2H-aluminum nitride, Ca_Al–Zr_Al pair, charge -1, spin 1/2, about Cs symmetry, nucleus: Al with 4 N at 1.84 to 1.90 Å, 3.21 Å from the atom with the most spin, mean of 2 alike | r2SCAN on HSE06 geometries (remark: the isotropic part lacks core polarization) | ²⁷Al isotropic hyperfine coupling constant: 39.8 MHz | b(²⁷Al) = (A∥ − A_iso)/2: 2.02 MHz
theta-alumina, Hf_Al–Vac_Al pair, charge -1, spin 1/2, on the Al site with 4 O at a mean 1.77 Å and the Al site with 6 O at a mean 1.93 Å, about Cs symmetry, nucleus: Al with 6 O at 1.84 to 2.05 Å, 1.89 Å from the atom with the most spin, mean of 2 alike | PBEsol on HSE06 geometries (remark: the isotropic part lacks core polarization) | ²⁷Al isotropic hyperfine coupling constant: -22.9 MHz | b(²⁷Al) = (A∥ − A_iso)/2: 0.96 MHz